DFT results

We ran rev-vdW-DF2 on CO(ads) on O-precovered Ir(211) with an O areal density of 9.1 × 10^14 cm⁻² (supercell area of 1.09 nm²) (remark: the layer has a lower arrangement that the search missed; the search may have missed a lower arrangement of the layer) and found that its smallest bond length between C of the adsorbate and Ir of the surface is 1.87 Å and its r(C–O) within the adsorbate is 1.15 Å.